Simulation summary

- non-crystalline SiOₓ of composition x = 1.75 (Si40O70 cell), reaction Si-O + HBr → Si-Br + H-O of one molecule with one Si-O bond, product structure from scission of a representative 1.63 Å bond in a 137° Si–O–Si bridge, target Si originally bound to 4 O, departing O to 2 Si: r2SCAN+rVV10 (remark: the glass is a bond-switching model) leaving-group distance d(Si–O_lg) at the attacked Si 2.14 angstrom, Si(attacked)–Br(molecule) distance 2.33 angstrom, d(Br_molecule–H_transferred) 2.45 angstrom, interatomic distance between the departing O and the migrating H 0.98 angstrom
- Si2N2O (amorphous), reaction Si-O + H2S → Si-SH + H-O of one molecule with one Si-O bond, at one 1.63 Å bond picked for a low transition state and for a low product, with the attacked Si bonded to 3 O and 1 N, and the leaving O to 2 Si at an angle of 120° to the bond, in the product: r2SCAN+rVV10 (remark: a learned potential made the glass; the attacked bond doesn't fully break) leaving-group distance d(Si–O_lg) at the attacked Si 1.88 angstrom, Si(attacked)–S(molecule) distance 2.16 angstrom, d(S_molecule–H_transferred) 2.83 angstrom, interatomic distance between the departing O and the migrating H 1.00 angstrom